Calculated properties

[DFT (r2SCAN)] Fe3Sn (Pmmn): spontaneous magnetization = 1.65 T, DOS spin polarization at EF = -32 % [experiment: Fe3Sn (P63/mmc): saturation magnetisation 1.48 T (300 K)]
[r²SCAN+U] ZnCr2TiO6 (R3): spontaneous magnetization = 0.70 T
[DFT (r2SCAN)] Y2Sc6Zr (P-62m): spontaneous magnetization = 0.002 T, DOS spin polarization at EF = 14 %
[DFT (r2SCAN)] La5Mg4Ga (P4/mmm): spontaneous magnetization = 0.015 T, DOS spin polarization at EF = 1 %
[DFT (r2SCAN)] Fe2Pd7Cu2 (C2/m): spontaneous magnetization = 0.63 T, DOS spin polarization at EF = -50 %
[r²SCAN+U+rVV10] Sr2MnO3Br (P4/nmm): spontaneous magnetization = 0.40 T, DOS spin polarization at EF = 100 %
[DFT (r2SCAN)] Fe2NiRuP2 (Pmc21): spontaneous magnetization = 0.59 T, DOS spin polarization at EF = -23 %
[DFT (r2SCAN)] HfTiMn2 (Fm-3m): spontaneous magnetization = 0.64 T, DOS spin polarization at EF = -58 %
[DFT (r2SCAN)] Fe2P-type Mn2P: spontaneous magnetization = 1.29 T, DOS spin polarization at EF = -33 %
[DFT (r2SCAN)] ZnMnCr4Se8 (F-43m): spontaneous magnetization = 0.67 T
[DFT (r2SCAN)] MgHfRhIn (P4mm): spontaneous magnetization = 0.028 T, DOS spin polarization at EF = -14 %
[DFT (r2SCAN)] AgV4S8 (F-43m): spontaneous magnetization = 0.26 T, DOS spin polarization at EF = 75 %
[DFT (r2SCAN)] Sc5Ge3C (P63/mcm): spontaneous magnetization = 0.018 T, DOS spin polarization at EF = 4 %
[r²SCAN+rVV10] TiTa4S10 (R3m): spontaneous magnetization = 0.11 T, DOS spin polarization at EF = -47 %
[r²SCAN+rVV10] CeScI6 (P-31m): spontaneous magnetization = 0.034 T
[DFT (r2SCAN)] FeTa4S8 (P63/mmc): spontaneous magnetization = 0.16 T, DOS spin polarization at EF = 7 %